Computed values

Ge4Se3S [No. 2], Ba_Ge defect, ordered alloy, Wyckoff position 2i with 1 S and 2 Se neighbors at an average distance of 2.53 Å
functional: HSE06
closest barium–sulfur distance, charge state 0: 3.10 angstrom
Ba off-site displacement, q = 0: 0.57 angstrom